[r²SCAN+U] MoTaCa₂O₆ in P2₁/c: quadrupole coupling size (Mo) = 0.634 MHz, highest NQR line (Mo) = 0.176 MHz, field gradient Vzz (Ta) = -4.66 ×10²¹ V/m², field gradient's asymmetry (Ta) = 0.87, quadrupole coupling size (Ta) = 358 MHz, highest NQR line (Ta) = 70.3 MHz
[r²SCAN+U] Li2BiPuO6 in R-3: quadrupole coupling size (Bi) = 141 MHz, highest NQR line (Bi) = 23.5 MHz, field gradient Vzz (O) = 6.49 ×10²¹ V/m², field gradient's asymmetry (O) = 0.17, quadrupole coupling size (O) = 4.02 MHz, highest NQR line (O) = 1.20 MHz
[DFT (r2SCAN)] Ga₂InBiS₆ in C2/c: quadrupole coupling size (In) = 209 MHz, highest NQR line (In) = 34.6 MHz, field gradient Vzz (Ga) = -1.53 ×10²¹ V/m², field gradient's asymmetry (Ga) = 0.78, quadrupole coupling size (Ga) = 6.32 MHz, highest NQR line (Ga) = 3.47 MHz
[DFT (r2SCAN)] La2NiGaSe5 in Cmc21: quadrupole coupling size (Ga) = 5.88 MHz, highest NQR line (Ga) = 3.04 MHz
[r²SCAN+rVV10] ScCeCs₂Se₄ in P-3m1: quadrupole coupling size (Sc) = 6.51 MHz, highest NQR line (Sc) = 1.40 MHz
[DFT (r2SCAN)] AlRu₃Sc₄ in P4/mmm: quadrupole coupling size (Al) = 0.729 MHz, highest NQR line (Al) = 0.219 MHz
[DFT (r2SCAN)] Pd₂MgSc₂ in P4/mbm: quadrupole coupling size (Mg) = 8.38 MHz, highest NQR line (Mg) = 2.51 MHz, field gradient Vzz (Pd) = 6.28 ×10²¹ V/m², field gradient's asymmetry (Pd) = 0.18, quadrupole coupling size (Pd) = 100 MHz, highest NQR line (Pd) = 29.9 MHz
[r²SCAN+rVV10] Bi₃Rb₄SbSe₈ in R-3m: quadrupole coupling size (Sb) = 7.90 MHz, highest NQR line (Sb) = 2.37 MHz